DFT results

At the r2SCAN+U level, tetragonal NiReO4 [I41md] shows a formation energy of -1.6 eV per atom.
According to r2SCAN+rVV10, orthorhombic MnNi2Bi [Pmmn] has a formation energy of -0.1 eV per atom.
At the r2SCAN level, orthorhombic CuGaO3 [Pna21] shows a formation energy of -1.3 eV per atom.
At the r2SCAN+rVV10 level, monoclinic Bi2VTe5 [Pm] shows a formation energy of -0.3 eV per atom.
According to r2SCAN, orthorhombic La2PdIrO6 [Ima2] has a formation energy of -2.2 eV per atom.
According to r2SCAN, LiI [P63/mmc] has a formation energy of -1.4 eV per atom. When LiI (NaCl type, Fm-3m) is measured, the formation enthalpy is -64.6 kcal/mol (298 K).
According to r2SCAN, orthorhombic Sc7Ta2Al7 [Fmm2] has a formation energy of -0.4 eV per atom.
According to r2SCAN, orthorhombic Ba2Ag4O3 [Cmcm] has a formation energy of -1.2 eV per atom.
According to r2SCAN, Co6Rh4Pd9Sn [P4/mmm] has a formation energy of -0.1 eV per atom.
At the r2SCAN+U level, rhombohedral Co3AsO6 [R3] shows a formation energy of -1.4 eV per atom.
At the r2SCAN level, monoclinic Pd5C3Bi [C2] shows a formation energy of -0.1 eV per atom.
At the r2SCAN+U level, orthorhombic MgSc2SiO6 [Pbcm] (treated as non-magnetic) shows a formation energy of -3.5 eV per atom.
According to r2SCAN+U, FeTiO3F [P21] has a formation energy of -2.7 eV per atom.
According to r2SCAN, monoclinic Rh(BF4)F2 [P21/c] has a formation energy of -2.4 eV per atom.
According to r2SCAN, Au3IrOF4 [P21] has a formation energy of -0.9 eV per atom.
At the r2SCAN level, orthorhombic zirconium(IV) nitride shows a formation energy of -1.8 eV per atom.
According to r2SCAN, orthorhombic BaCaGe [Pnma] has a formation energy of -0.7 eV per atom.
At the r2SCAN+rVV10 level, orthorhombic BiScIrO6 [P21212] shows a formation energy of -1.8 eV per atom.
According to r2SCAN, monoclinic SrW2O7 [P21/c] has a formation energy of -2.6 eV per atom.
According to r2SCAN+U+rVV10, orthorhombic Co2HfSnO6 [Pna21] has a formation energy of -2.2 eV per atom.
At the r2SCAN+rVV10 level, orthorhombic In2S3 (indium sulphide) [Fddd] shows a formation energy of -0.7 eV per atom. Experimentally, In2S3 (I41/amd) has a formation enthalpy of -355.8 kJ/mol, or -0.7375 eV/atom (298 K).
According to r2SCAN, ThCr2Si2-type BaRh2As2 [I4/mmm] has a formation energy of -0.9 eV per atom.
At the r2SCAN+U level, cubic Cu3MgO4 [P-43n] shows a formation energy of -1.3 eV per atom.
According to r2SCAN, orthorhombic MnNb2N3 [Pca21] has a formation energy of -1.0 eV per atom.